Computed values

- BaAg2GaSn (#129), (100) surface, thickness t = 7.1 Å: DFT-HSE06 WF 3.48 eV
- YPd3Au4 (#71), (100) surface, thickness t = 7.9 Å: DFT-PBEsol WF 4.55 eV
- NbRh2Zn (#139), (100) surface, thickness t = 8.1 Å: DFT-PBEsol WF 4.60 eV
- Ta2AuAl (#99), (110) surface, thickness t = 6.0 Å: r2SCAN+SOC WF 4.58 eV